C2CdO6Zn (space group R32, No. 155), 2/2 superlattice by DFT (PBEsol) (remark: doubtful) -> hole mass (harmonic mean over directions) 2.049 m_e
Br2ClCsSn (space group Pmmm, No. 47) by AM05 -> hole mass (harmonic mean over directions) 0.391 m_e